Simulation summary

compound; space group; case; functional; remark; substitution energy [eV]
Sc₅S₆; C2/m; yttrium substitutional on scandium (site 3 of 3), 1 in 15; r²SCAN+rVV10; -; -0.2
MgYCu₂; Fm-3m; titanium substitutional on yttrium, 1 in 8; BEEF-vdW; doubtful: it includes the strain energy of another functional's geometry; 0.6
monazite-type BiPO₄; P2₁/c; molybdenum substitutional on phosphorus, 1 in 4; r²SCAN+rVV10; -; 2.9
ZnSiO₃; Ibam; antimony substitutional on silicon, 1 in 12; r²SCAN; -; 5.8